alpha-quartz SiO2 [P3221], vacancy of Si next to interstitial Li, charge -2, spin 1/2, about C1 symmetry, nucleus: Si with 4 O at 1.60 to 1.64 Å, 1.6 Å from the atom with the most spin; DD-PBE0 on HSE06 geometries (remark: HSE06, which gave the structure, may spread the hole too far; the isotropic part lacks core polarization); ²⁹Si isotropic hyperfine coupling constant 36.4 MHz; b(²⁹Si) (A∥ = a + 2b) 1.23 MHz
Si(100)-(2×1):H with one H bonded to each Si of every dimer, band of the skeletal bend at CH bonded to two C and Hf (mixed with the skeletal bend at Hf bonded to five C, two N and Si; bend of CH bonded to two C and Hf; 2 modes per cell) at the reacting site after the step Si-H* + HfCp(NMe2)3 → Si-Hf(C5H5)(NMe2)2* + HNMe2, 1.2 nm² cell; r²SCAN+rVV10 (remark: not checked against measurements; this method's intensities are noisy on Si and Ge, and weak ones by twofold or more; the product may have lower forms); IR band intensity per simulation cell (electric field along the surface normal) 0.0 km/mol
gas-phase reaction GaH2(SiH3) → GaH + SiH4; CCSD(T)//PBE0-D3(BJ) (remark: not checked against measurements); heat of reaction at 298 K (ΔH, negative if exothermic) 64.5 kJ/mol
gaseous TiBr2⁻, quartet, anion of: titanium dibromide; PBE0-D3(BJ)//ωB97X-D3(BJ) (remark: a ground state's spin is unsure); E_el(doublet) − E_el(quartet) 0.25 eV
hydroxylated monoclinic ZrO2(-111), with 4.5 bridging OH per nm², reaction [C2H3O2]* + MoO2Cl2 → Cl* + [C2H3O2]MoO2Cl* at a full inhibitor layer of acetic acid (bound by AcOH + OH* → C2H3O2* + H2O; 4.5 per nm²), less one molecule per cell,, 1.33 nm² cell; HSE06-D3(BJ)//r²SCAN+rVV10 (remark: not checked against measurements; from a constrained structure, not a true saddle; the constraint may raise the top); E_TS relative to the separated reactants -0.42 eV; activation barrier from the adsorbed state 1.72 eV
OH-terminated amorphous HfO₂ (6.7 OH nm⁻²), reaction HfCl4 → HfCl3* + Cl* at a full inhibitor layer of butylamine (bound by BuNH2 + OH* → C4H10N* + H2O; 4.2 per nm²), 1.19 nm² cell, gas at 10 Pa; transition-state theory on optB88-vdW//r²SCAN+rVV10 (remark: not checked against measurements; from a constrained structure, not a true saddle; one patch of a glass that a learned potential made; other bonds change too; with estimated vibrations); log10(k_rev/s⁻¹) at 250 °C 7.3; log10 of the one-way (forward) rate per site in s⁻¹ at 250 °C, with no reverse reaction 4.1
Σ3 [11̄0] tilt ATGB in fcc Rh with (771) and (113) terminating planes; r2SCAN (remark: not checked against measurements); W_sep 4.51 J m⁻²
the aqueous cleavage of the Si-C bond of Si(OH)3-CH=CH2 (a cluster model of a low-k film, as made or after a plasma) by acid hydrolysis with H3O⁺, 3 further explicit waters, etchant at 1 mol/L, direct path with no adduct; DLPNO-CCSD(T)/CBS//B3LYP-D4 plus ωB97M-V/SMD solvation (remark: this method missed its lab check; the change with temperature is unreliable; probably too high, as the hydronium must stay beside the bond); common logarithm of the transition-state theory (TST) rate per bond per second in 1 molar etchant at 80 °C -10.8; common logarithm of the transition-state theory (TST) rate per bond per second in 1 molar etchant at 160 °C -8.3
gas-phase reaction cyclo[C(CH3)CH2CH2CH2CH2CH] → cyclo[C(CH3)CHCH2CH2CH2CH] + H; a collision-limit estimate on PBE0-D3(BJ) with Lindemann falloff (remark: not checked against measurements); log₁₀ k_ub (s⁻¹), upper bound at T = 300 °C and p(N₂) = 100 Pa -13.1
the L12 Al3Sc(111) / 3.5 O atoms per nm² / L12 Al3Sc(111) junction, listed from the bottom up, close-packed rows parallel, the two leads aligned; RPBE (remark: the same calculation in r2SCAN missed its lab check; an idealized interface); work of separation for the easiest cleavage plane 1.54 J m⁻²
amorphous indium gallium oxide with an atomic In:Ga ratio of 1:1, In atom (bonded to 5 O; 3.44 Å from the defect) at an O vacancy holding one H (charge +1; as H on metal; the missing O was bonded to 3 In; nearest metals In at 2.0 Å, In at 2.2 Å, In at 2.5 Å, Ga at 3.4 Å and In at 3.4 Å); LAK on r²SCAN geometries (remark: such values missed their lab check, which had only other elements; a learned potential made the glass); nuclear quadrupole interaction constant C_Q(¹¹⁵In) 372 MHz
HfO2/SiO2 on Si(110), model's 6 O atoms bonded to one Hf and one Si in the amorphous SiO2 on the channel's lower face in a stack; PBEsol on HSE06 geometries (remark: atoms' shifts narrowly missed their lab check; one small model of the interface; includes this model's interface dipole); avg. initial-state O 1s CLS w.r.t. the average BE within a-SiO₂ on the upper channel face -0.71 eV; minimum initial-state O 1s core-level shift relative to the mean binding energy inside the amorphous SiO₂ on the top surface of the channel -1.01 eV; maximum O 1s BE shift without core-hole relaxation, w.r.t. the mean inside the a-SiO₂ on the channel's top side -0.32 eV
Ta₂O₅ in non-crystalline form, reaction Ta-O + H2O → Ta-OH + H-O of one molecule with one Ta-O bond, at one 2.06 Å bond picked for a low transition state, with the attacked Ta bonded to 5 O, and the leaving O to 2 Ta at an angle of 139° to the bond, in the product; r²SCAN+rVV10 (remark: a learned potential made the glass; other bonds change too; the attacked bond doesn't fully break); atoms-in-molecules (AIM) charge on the Ta undergoing attack 2.93 e; Bader charge of the leaving oxygen -1.25 e; net atomic charge of the molecule's O from Bader analysis -1.27 e; Bader charge on the transferred H atom 0.66 e
(100)-(2×1) Si₀.₅Ge₀.₅ with one F on each dimer atom, etch step F(g) → F (on the site's own Si), with the surface's Ge-Si (the named bond) parted (the first reaction of F• near the Si-Ge back bond of (*Ge)2SiF2; once the site has reacted with 1 F2), at a site where one Si atom starts bonded to F at 1.58, F at 1.59, Ge at 2.37, Ge at 2.37 Å, 1.22 nm² cell; rev-vdW-DF2//r²SCAN+rVV10 (remark: not checked against measurements; a structure isn't fully relaxed; its electronic state is in doubt; one random arrangement of the alloy); energy of the product relative to the separated reactants -4.45 eV
clean TiN(100), MoOCl4 adsorbed on a full inhibitor layer of aniline (bound by aniline → C6H6N* + ½ H2; 4.5 per nm²), 1.78 nm² cell; rev-vdW-DF2//r²SCAN+rVV10 (remark: not checked against measurements; its electronic state is in doubt; the adsorbed precursor is ionized, so this holds only at about one per cell); E_ads of the molecule (negative = bound) -1.13 eV
GaAs (gallium(III) arsenide), Ga-site vanadium; DD-RSH-CAM (remark: this method missed its lab check on levels); zero-phonon transition energy for hole capture by the q = -1 defect 1.17 eV; lattice reorganization energy λ (h⁺ capture, initial q = -1) 0.21 eV; average phonon energy ⟨ħω⟩ for hole trapping at a defect of charge -1 23 meV; lower bound on the Huang–Rhys factor S for hole capture in charge state -1 9.2; classical nonradiative hole-trapping barrier (defect charge -1 before capture) 1.10 eV; E_em (radiative h⁺ capture, initial charge -1) 0.96 eV
InGaZnO₄ (amorphous, low density, 4.75 g/cm³), O atom (bonded to 1 In and 2 Ga; 2.98 Å from the defect) at an O vacancy holding one H (charge +1; as H on metal; the missing O was bonded to 1 Ga and 2 Zn; nearest metals Ga at 1.8 Å, Zn at 2.1 Å, Zn at 2.8 Å, In at 3.1 Å and Ga at 3.7 Å); LAK on r²SCAN geometries (remark: such values missed their lab check; a learned potential made the glass); ¹⁷O quadrupolar coupling constant C_Q 3.99 MHz
Pca2_1 HfO₂:Sn with 3.12% Sn on the cation sublattice and 1.56% uncompensated O vacancies on the O sublattice, stress-free, one quasi-random Hf31SnO63 cell, single domain, axis 1 the long one and 3 along the polarization as counted from fluorite; r²SCAN+rVV10; frozen-ion piezoelectric stress coefficient e33 0.64 C/m²; ionic contribution to the piezoelectric coefficient e33 -1.94 C/m²; elastic stiffness coefficient C33, clamped-ion contribution 443 GPa
missing O atom near the interface of amorphous HfO₂ with amorphous InGaZn₄O₇, 1.0 Å into the amorphous HfO2 from interface 1, total charge 0, reaction: the O vacancy + H2 → 2 H on its cations; r2SCAN (remark: one path at one site in one model; not checked against measurements); energy barrier from the initial state to the transition state 0.07 eV; reverse barrier 1.57 eV; reaction energy ΔE_r (E_FS − E_IS) -1.50 eV
missing O atom near the interface of amorphous La₂O₃ with amorphous SiO₂, 6.1 Å into the amorphous La2O3 from interface 1, total charge +1, reaction: H in the O vacancy → the vacancy + H on a nearby anion; HSE06 (remark: one path at one site in one model; may include a change elsewhere in the stack; a lower spin state wasn't relaxed; not checked against measurements); energy barrier from the initial state to the transition state 2.32 eV; reverse barrier 0.71 eV; reaction energy ΔE_r (E_FS − E_IS) 1.61 eV
bare (0001) face of ruthenium, MoO2Cl2 adsorbed on a full inhibitor layer of pyridine (bound by pyridine → pyridine*; 2.5 per nm²), 1.57 nm² cell; rev-vdW-DF2//r²SCAN+rVV10 (remark: not checked against measurements; the inhibitors move aside, over an unknown barrier); E_ads of the molecule (negative = bound) -1.87 eV
wurtzite-structure GaN with an overall cation-site Sc fraction of 50% and the dopants filling adjacent cation layers along c in turn, stress-free, Ga24Sc24N48 cell; r2SCAN (remark: not checked against measurements); c-axis longitudinal acoustic velocity with piezoelectric stiffening 7.46 km/s
bond-breaking step that turns adsorbed C₂H₅ into adsorbed CH₃CH plus hydrogen adatom on Si/Ti-terminated Ti₅Si₃(0001); harmonic transition-state theory on RPBE//rev-vdW-DF2 (remark: its magnetic state may differ from rev-vdW-DF2's; the program warned about an electronic state; the barrier may be too low, as DFT didn't follow the whole path); 200 °C forward rate constant, log10(k/s⁻¹) 2.9; 300 °C forward rate constant, log10(k/s⁻¹) 4.7; 400 °C forward rate constant, log10(k/s⁻¹) 6.0; log10 of the reverse rate coefficient in s⁻¹ per surface site at 300 °C, for unit coverages of the reacting species -1.7
dissociative ionization of gaseous MoO₂I₂ into MoO₂I + I⁺ + 2 e⁻ by electron impact; PBE0-D3(BJ)//ωB97X-D3(BJ) (remark: not checked against measurements; includes a large, rough spin-orbit shift); 0 K thermochemical limit for the reaction 13.29 eV